r²SCAN gives tetragonal ZnCN₂ (I-42d, No. 122) (remark: signs depend on the cell's orientation) a piezoelectric strain constant d14 of -5.9 pC/N and a piezoelectric strain constant d36 of -12.5 pC/N.

r²SCAN gives orthorhombic CaO₂ (Pna2₁, No. 33) (remark: signs depend on the cell's orientation) a piezoelectric strain constant d15 of -0.4 pC/N, a piezoelectric strain constant d24 of -2.6 pC/N, a piezoelectric strain constant d31 of 0.6 pC/N, a piezoelectric strain constant d32 of 0.7 pC/N and a piezoelectric strain constant d33 of -2.5 pC/N.

r²SCAN gives tetragonal MgZnSi₂As₄ (I-4, No. 82) (remark: signs depend on the cell's orientation) a piezoelectric strain constant d14 of 0.7 pC/N, a piezoelectric strain constant d15 of 0.9 pC/N, a piezoelectric strain constant d31 of 0.7 pC/N and a piezoelectric strain constant d36 of -0.6 pC/N.

r²SCAN gives cubic Mg₃ZnO₄ (P-43m, No. 215) (remark: signs depend on the cell's orientation) a piezoelectric strain constant d14 of 9.5 pC/N.

r2SCAN+U and HSE06 gives orthorhombic BaNiF₅ (P2₁2₁2₁, No. 19) (remark: signs depend on the cell's orientation) a piezoelectric strain constant d14 of 3.3 pC/N, a piezoelectric strain constant d25 of 2.0 pC/N and a piezoelectric strain constant d36 of 1.8 pC/N.

r2SCAN and HSE06 gives hexagonal La₃MnFeS₇ (P6₃, No. 173) (remark: signs depend on the cell's orientation) a piezoelectric strain constant d14 of 1.6 pC/N, a piezoelectric strain constant d15 of -5.9 pC/N, a piezoelectric strain constant d31 of -15.5 pC/N and a piezoelectric strain constant d33 of 43.0 pC/N.

r2SCAN+rVV10 and r2SCAN predicts that monoclinic YInGeS₄ (P2₁, No. 4) (remark: signs depend on the cell's orientation) has a piezoelectric strain constant d34 of 1.9 pC/N and a piezoelectric strain constant d36 of -8.5 pC/N.

r2SCAN+rVV10 and r2SCAN predicts that Sr3SnSe4 (Pmm2) (remark: signs depend on the cell's orientation) has a piezoelectric strain constant d15 of 23.3 pC/N, a piezoelectric strain constant d24 of -2.2 pC/N, a piezoelectric strain constant d31 of -2.9 pC/N, a piezoelectric strain constant d32 of 0.3 pC/N and a piezoelectric strain constant d33 of 8.9 pC/N.

r²SCAN gives cubic HgZn₃S₄ (P-43m, No. 215) (remark: signs depend on the cell's orientation) a piezoelectric strain constant d14 of 7.7 pC/N.

r2SCAN+rVV10 and r2SCAN gives orthorhombic BaSrMgAsP (Cmc2₁, No. 36) (remark: signs depend on the cell's orientation) a piezoelectric strain constant d15 of 0.7 pC/N, a piezoelectric strain constant d24 of 13.2 pC/N, a piezoelectric strain constant d31 of -1.0 pC/N, a piezoelectric strain constant d32 of 11.4 pC/N and a piezoelectric strain constant d33 of -13.4 pC/N.

r2SCAN+rVV10 and r2SCAN gives Ag2CdSnS4 (Pc) (remark: signs depend on the cell's orientation) a piezoelectric strain constant d11 of 12.2 pC/N, a piezoelectric strain constant d12 of -7.3 pC/N, a piezoelectric strain constant d13 of -6.2 pC/N, a piezoelectric strain constant d15 of 2.0 pC/N, a piezoelectric strain constant d24 of -0.5 pC/N and a piezoelectric strain constant d26 of -20.7 pC/N.

r²SCAN gives orthorhombic Ca₂BiNbO₆ (Cmc2₁, No. 36) (remark: signs depend on the cell's orientation) a piezoelectric strain constant d15 of -3.7 pC/N, a piezoelectric strain constant d24 of -11.2 pC/N, a piezoelectric strain constant d31 of -0.5 pC/N, a piezoelectric strain constant d32 of 6.9 pC/N and a piezoelectric strain constant d33 of -1.4 pC/N.

r2SCAN+U and HSE06 gives BaNiFeF7 (Cc) (remark: signs depend on the cell's orientation) a piezoelectric strain constant d11 of -0.3 pC/N, a piezoelectric strain constant d12 of -1.5 pC/N, a piezoelectric strain constant d13 of 0.2 pC/N, a piezoelectric strain constant d15 of 1.9 pC/N, a piezoelectric strain constant d24 of -1.4 pC/N and a piezoelectric strain constant d26 of -1.2 pC/N.

r2SCAN+U and PBEsol+U predicts that rhombohedral MgCo₂F₆ (R3, No. 146) (remark: signs depend on the cell's orientation) has a piezoelectric strain constant d11 of 0.1 pC/N, a piezoelectric strain constant d14 of 2.6 pC/N, a piezoelectric strain constant d15 of 1.6 pC/N, a piezoelectric strain constant d22 of 0.7 pC/N, a piezoelectric strain constant d31 of 0.3 pC/N and a piezoelectric strain constant d33 of -0.5 pC/N.

r²SCAN predicts that tetragonal BeSnN₂ (I-42d, No. 122) (remark: signs depend on the cell's orientation) has a piezoelectric strain constant d14 of 0.4 pC/N and a piezoelectric strain constant d36 of 3.0 pC/N.

r²SCAN gives monoclinic Zn₃GeTe₂F₆ (C2, No. 5) (remark: signs depend on the cell's orientation) a piezoelectric strain constant d34 of -0.4 pC/N and a piezoelectric strain constant d36 of 4.1 pC/N.

r2SCAN+rVV10 and r2SCAN predicts that monoclinic Cd₂Sn₂SbP₃ (C2, No. 5) (remark: signs depend on the cell's orientation) has a piezoelectric strain constant d14 of 1.1 pC/N, a piezoelectric strain constant d16 of 0.7 pC/N, a piezoelectric strain constant d21 of 0.6 pC/N, a piezoelectric strain constant d22 of 1.1 pC/N, a piezoelectric strain constant d23 of -1.5 pC/N and a piezoelectric strain constant d25 of 0.0 pC/N.

r2SCAN+rVV10 and r2SCAN predicts that monoclinic Zn₂Sn₂As₃P (C2, No. 5) (remark: signs depend on the cell's orientation) has a piezoelectric strain constant d14 of -0.4 pC/N, a piezoelectric strain constant d16 of 0.8 pC/N, a piezoelectric strain constant d21 of 0.5 pC/N, a piezoelectric strain constant d22 of -0.1 pC/N, a piezoelectric strain constant d23 of 0.1 pC/N and a piezoelectric strain constant d25 of -0.9 pC/N.

r²SCAN predicts that tetragonal AgCuAl₂Se₄ (I-42m, No. 121) (remark: signs depend on the cell's orientation) has a piezoelectric strain constant d14 of -1.2 pC/N and a piezoelectric strain constant d36 of -2.4 pC/N.

r2SCAN+U and HSE06 gives monoclinic In₃MoO₇ (P2₁, No. 4) (remark: signs depend on the cell's orientation) a piezoelectric strain constant d34 of -4.0 pC/N and a piezoelectric strain constant d36 of -1.7 pC/N.

r²SCAN predicts that ferroelectric LiNbO₃ (R3c, No. 161) (remark: signs depend on the cell's orientation) has a piezoelectric strain constant d15 of 71.9 pC/N, a piezoelectric strain constant d22 of 22.7 pC/N, a piezoelectric strain constant d31 of -0.3 pC/N and a piezoelectric strain constant d33 of 7.3 pC/N. Experiment gives LiNbO3 (R3c) a piezoelectric coefficient d15 of 68 pC/N (trigonal (3m), single crystal), a piezoelectric coefficient d31 of -0.85 pC/N (single crystal) and a piezoelectric coefficient d33 of 6 pC/N (trigonal (3m), single crystal).

r2SCAN+U and HSE06 gives TiVO4 (Cm) (remark: signs depend on the cell's orientation) a piezoelectric strain constant d11 of 2.4 pC/N, a piezoelectric strain constant d12 of -1.7 pC/N, a piezoelectric strain constant d13 of -0.8 pC/N, a piezoelectric strain constant d15 of -0.9 pC/N, a piezoelectric strain constant d24 of -5.7 pC/N and a piezoelectric strain constant d26 of -17.9 pC/N.

r²SCAN predicts that triclinic Hf₂ON₂ (P1, No. 1) (remark: signs depend on the cell's orientation) has a piezoelectric strain constant d21 of 0.1 pC/N, a piezoelectric strain constant d22 of 0.1 pC/N, a piezoelectric strain constant d23 of -0.3 pC/N, a piezoelectric strain constant d24 of -0.3 pC/N, a piezoelectric strain constant d25 of 0.1 pC/N and a piezoelectric strain constant d26 of -0.6 pC/N.

r2SCAN+U and HSE06 gives monoclinic CrP₂O₇ (P2₁, No. 4) (remark: signs depend on the cell's orientation) a piezoelectric strain constant d34 of 4.0 pC/N and a piezoelectric strain constant d36 of 1.3 pC/N.